Calculations on a defect pair of an O vacancy defect and a H interstitial defect in hexagonal La2O3 (P-3m1, no. 164) (charge -3, spin 1, on the O site with 4 La at a mean 2.39 Å, about C3v symmetry, nucleus: La with 6 O at 2.41 to 2.87 Å, 3.71 Å from the atom with the most spin) with HSE06 (remark: hardly checked against measurements for such a metal; not fully relaxed; the orbital term is left out, and may be large; the isotropic part lacks core polarization) yield an isotropic ¹³⁹La hyperfine coupling a of -88.2 MHz and an axial ¹³⁹La hyperfine coupling b (A∥ = a + 2b) of 1.88 MHz.

Calculations on Hf on In's site next to a vacancy of Ga in InGaZnO4 (P2/m) (with its cations ordered, on the In site with 6 O neighbours at a mean 2.19 Å, net spin 1 μB at charge -1 and 0 μB at charge -2) with HSE06 (remark: the carrier changes its orbital on the way; from an extrapolated curve; such barriers missed their lab check, and real ones can be far lower) yield a classical capture barrier from the configuration-coordinate curves (hole capture at charge -2) of 0.05 eV.

Calculations on the aqueous-phase hydrolysis of the Ga-As linkage by water in the Ga(OH)2(H2O)-AsH2 cluster representing GaAs (3 extra explicit H2O, pure water, hydrolysis reaction) with DLPNO-CCSD(T)/CBS//B3LYP-D4 plus ωB97M-V/SMD solvation (remark: this method missed its lab check; in ωB97M-V/SMD it lies below a neighboring minimum, so is no barrier from that side; includes the metal's uptake of water; the metal may hold too few waters) yield a Gibbs energy of the second transition state relative to the separated reactants (Ga-As breaks, 25 °C) of 35.3 kJ/mol.

With r²SCAN+rVV10, we obtain for the reaction SiH2(g) → SiH2* (addition to dangling bonds; the Si atom bridges the two sites) at two bonded surface atoms (bare C and bare C) on otherwise H-terminated diamond (110) surface (slab model with a 1.07 nm² lateral cell) (remark: this method missed its lab check on barriers; no saddle was found; the barrier from the intact adsorbed state is unknown) an activation barrier (from the start of the path) of 0.00 eV.

Calculations on Hf0.5Zr0.5O2 in the tetragonal P42/nmc structure with Al replacing 12.5% of the cations, charge-balanced by vacancies on 3.12% of the O sites (0% biaxial strain relative to the polar phase's (111) plane, lowest-energy orientation for this phase, one Hf14Zr14Al4O62 SQS cell) with HSE06 on r²SCAN+rVV10 geometries (remark: not checked against measurements; the polar phase is strongly distorted; a more distorted form of the stress-free polar phase is lower; the tetragonal cell is distorted, and is tetragonal only on average) yield a highest filled level relative to the polar Pca21 film's (aligned at the anions) of 0.01 eV and a lowest empty level relative to the polar Pca21 film's (aligned at the anions) of 0.53 eV.

Calculations on the reaction Zr(C2H5)* + F* + C2H6(g) → Zr(C2H5)2* + HF(g) at a top Zr atom (originally bonded to 6 F) on amorphous ZrF4 (1.39 nm² cell) with r²SCAN+rVV10 (remark: not checked against measurements; one site of one small amorphous model) yield a reaction energy of the ligand's uptake of 2.63 eV.

Calculations on a defect pair of a N interstitial defect and a lattice vacancy in Cu (Fm-3m, no. 225) with RPBE (remark: not checked against measurements) yield a formation energy relative to that of N's most stable site of 0.70 eV.

With DD-RSH-CAM, we obtain for a Gd substitutional on Sr in Aurivillius-phase SrBi2Ta2O9 (Cmc21, no. 36) a distance from the Gd atom to its nearest neighbour, O (charge +1) of 2.39 Å and a displacement of the Gd atom from the lattice site (charge +1) of 0.14 Å.